DFT results

Formula  System  Theory  Remark  Intrinsic activation barrier (referenced to the adsorbed reactants) [eV]  Barrier height relative to the separated reactants [eV]  Reverse activation barrier with respect to the adsorbed final state [eV]
amorphous SiO2 with an areal fluorine density of 4.1 atoms/nm²  etch step (*O)3SiF + HF(g) + H2O(g) → (*O)2SiF2 + *OH + H2O(g) (HF breaking the Si-O back bond, with H2O as the proton's relay), at the Si atom initially bonded to one F (1.56 Å) and three O (1.61, 1.62, 1.64 Å), 1.64 Å bond cleaved, 1.45 nm² surface cell  HSE06-D3(BJ)//r²SCAN+rVV10 with a ωB97M-V cluster correction  r2SCAN+rVV10 missed its lab check on barriers; one patch of a glass that a learned potential made; one site of one small amorphous model; the surface is metastable, as it has a lower form  0.95  0.01  1.76